Computed values

formula	space group	case	method	lowest ω<sub>opt</sub>(Γ) (< 0 if imaginary) [cm-1]
SrScIr2Ga2	P-3m1	-	SevenNet-l3i5 (machine-learned potential)	61.27
NaPbRhH6	F-43m	-	BEEF-vdW	64.83
Sc3ZnS	Cmcm	-	DFT-PBEsol	54.24
tetragonal AlLuSe<sub>4</sub>Zn	I-4, No. 82	-	DFT-PBEsol	59.62
monoclinic ordered Pb<sub>3</sub>Zn<sub>2</sub>SeTe<sub>0.5</sub>S<sub>3.5</sub>	Pm, No. 6	-	PET-OMat-S (machine-learned potential)	20.17
trigonal C<sub>5</sub>NbSi<sub>2</sub>Ti<sub>2</sub>	P3m1, No. 156	-	DFT-PBEsol	62.99
triclinic C<sub>32</sub>H<sub>34</sub>N<sub>2</sub>O<sub>2</sub>S<sub>2</sub>	P-1, No. 2	pressure: 3 GPa	rVV10	50.65
orthorhombic CTe<sub>2</sub>	Pbcn, No. 60	pressure: 2 GPa	PET-MAD-S 1.6+D3(BJ) (machine-learned potential)	-47.03
trigonal CuHgSSe	P3m1, No. 156	-	PET-OMat-S (machine-learned potential)	21.58
trigonal Hg<sub>3</sub>Se<sub>4</sub>Te<sub>2</sub>Zn<sub>3</sub>	P3m1, No. 156	-	PET-OMAD-S (machine-learned potential)	17.27
Zn2WMoN4	P-6m2	-	SevenNet-0 (machine-learned potential)	69.54
GeSb2S4	I-4m2	-	DFT-PBEsol	-146.9
BaHgAsF	P4/nmm	-	DFT-PBEsol	43.16
cubic H<sub>6</sub>InTl	Fm-3m, No. 225	-	SevenNet-0 (machine-learned potential)	-160.2
tetragonal Ge<sub>2</sub>Mo<sub>2</sub>Nb	P4/mbm, No. 127	-	SevenNet-l3i5 (machine-learned potential)	34.99
hexagonal Ga<sub>2</sub>Ge<sub>3</sub>Lu<sub>3</sub>Ni	P-62m, No. 189	-	PET-OMat-S (machine-learned potential)	67.97